Computed values

Formula, System, Method, Remark, Shift of the vacuum level by the adsorbate (relative to the adsorbate-free surface) [eV]
"Si0.5Ge0.5(100) with Si–OH and Ge–H on every dimer, alternating sides along the dimer row", "reacted MoF6 (split into F5Mo (on Ge) and F (on Si)), coverage 0.82 per nm²", r2SCAN on r2SCAN+rVV10 geometries, one random arrangement of the alloy; other products may be lower, 0.88
Ge(100)-(2×1) with one OH and one H coadsorbed on each dimer in a non-alternating arrangement along the row, "adsorbed product of the step O-H* + Ti(NMe2)4 → O-Ti(NMe2)3* + HNMe2, coverage 0.78 per nm²", r2SCAN on r2SCAN+rVV10 geometries, the product may have lower forms, -0.48
amorphous SiO2 bearing 4.1 silicon-bound CH3 groups per square nanometer, "intact adsorbed Hf(OEt)4, coverage 0.34 per nm²", r2SCAN on r2SCAN+rVV10 geometries, "one small patch, and a learned potential made the glass", 0.09
pristine surface of amorphous InGaZnO4, "adsorbed product of the step Hf(NMe2)3* → Hf(NMe2)2* + NMe2* (earlier: Hf(NMe2)4 dissociates at its bond to NMe2), coverage 0.86 per nm²", r2SCAN on r2SCAN+rVV10 geometries, "one small patch, and a learned potential made the glass; the product may have lower forms", -1.08